Formula & Case & Functional & Remark & Segregation energy from the same sort of site in bulk NiSi (negative if bound) (most stable site) [eV] \\
\hline
boron substituted for silicon at the (101) twin boundary in MnP-structured NiSi & with 0.99 solute atoms per square nanometre & PBEsol & not checked against measurements; a lower structure may exist & -0.19 \\